Computed values

Formula; Space group; System; Method; Remark; Result
HfBe2(11-20); P6/mmm; 9.4 Å thick film; LDA; doubtful: it includes the strain energy of another functional's geometry; specific surface energy 2.8 J m-2
SrBaGe3(001); Cmcm; 6.3 Å thick film; r2SCAN; -; N(E) within ~0.2 eV of EF 0.595 states/eV per atom
Bi2Pd4Sr; I4/mcm; -; r2SCAN; -; E_form -0.5 eV atom⁻¹
Al3InSb4; I-42m; arsenic replacing antimony, x_As = 12.5%; HSE06; -; "theoretical maximum gap around the Fermi energy 1.343 eV; theoretical E_LUMO − E_HOMO 1.343 eV"
Pt3VTe8; P-3m1; -; TASK; -; "N(E) within ~0.4 eV of EF 0.405 states/eV per atom; electron spin polarization in an energy window around EF 44.13 %; max. atomic spin moment ms 2.419 μB"
Pd2B(001); Pnnm; 4.7 Å thick film; r2SCAN+SOC; -; specific surface energy 2.0 J m-2
rhombohedral perovskite CuLaO3; -; indium replacing copper, 1-in-8 replacement; r2SCAN+SOC; -; N(E) within ~0.4 eV of EF 0.257 states/eV per atom
CuMnZr2(110); P4/mmm; 9.0 Å thick film; r2SCAN; -; N(E) within ~0.2 eV of EF 0.910 states/eV per atom
NpO2F2; R-3m; ultrathin sheet, 2 monolayers; HSE12s; -; max. atomic spin moment ms 1.142 μB
B11 TiAg; P4/nmm; -; r2SCAN; -; N(E) within ~0.4 eV of EF 0.514 states/eV per atom
MgCaPO4F; C2/c; neutral phosphorus vacancy, 48-atom supercell; r2SCAN; -; "total spin magnetic moment of the cell 1 μB; max. atomic spin moment ms 0.560 μB"
Sc3Ir2Cu; Cmmm; neutral He interstitial, 24-atom cell, from the pure elements; r2SCAN; -; defect formation enthalpy ΔHf 2.5 eV
LaAg2Sn2; I4/mmm; (100) surface, 4.5 Å film; r2SCAN+SOC; -; specific surface energy 1.0 J m-2
AgLa2Sr(110); P4mm; 5.3 Å thick film; r2SCAN; -; theoretical band gap Eg 0.0 eV
PdVNb6; I4/mmm; -; r2SCAN; -; theoretical band gap Eg 0.0 eV
NiTiBaAs2(100); I-4m2; 6.0 Å thick film; r2SCAN; -; theoretical band gap Eg 0.0 eV